Calculated properties

Crystal; Space group; Functional; Result
Ra2CmRuO6; Fm-3m, no. 225; r²SCAN; "Cm magnetic moment 6.22 μB; magnetic moment at the Ru site -1.53 μB; magnetic moment at the O site -0.11 μB"
Tl3Er2YSe6; C2/m, no. 12; r2SCAN+rVV10; "conduction-band effective mass along a 0.76 m0; electron effective mass along [010] 0.77 m0; effective electron mass along c* 0.93 m0"
K2CuTe2; C2/m, no. 12; r2SCAN+rVV10; cell volume per atom 32.9 Å^3/atom
AmBS3; Pna21, no. 33; r²SCAN; magnetic moment at the Am site 5.96 μB